Simulation summary

Formula	System	Functional	Remark	log₁₀(k_−1/s⁻¹), reverse step, per site with θ = 1 for each reacting adsorbate, T = 300 °C
HI* → H* + I* on Al-terminated Al3Ta(110) with 6.5 I/nm² preadsorbed	surface cell area 1.4 nm²	harmonic transition-state theory on r2SCAN+rVV10//rev-vdW-DF2	the same calculation in rev-vdW-DF2 missed its lab check on clean surfaces' barriers; the surface itself rearranges; the layer rearranges into a lower form than its reference; the layer rearranges into a higher form than its reference, and a lower one may exist; an adsorbed state may be short-lived; the layer has a lower arrangement that the search missed; the products may have a lower form, or attract	4.0